compound; space group; theory; result
LuVS4; I41/amd; r2SCAN meta-GGA; "lattice constant a 8.792 Å; lattice constant c 7.189 Å; density 4.233 g/cm³; mean distance to the nearest neighbour 2.235 Å; shortest distance from Lu to its first shell of neighbours 2.762 Å; longest distance from Lu to its first shell of neighbours 2.832 Å"
Hf2ZrTiO8; P-4m2; DFT (PBE); formation energy -3.31 eV/atom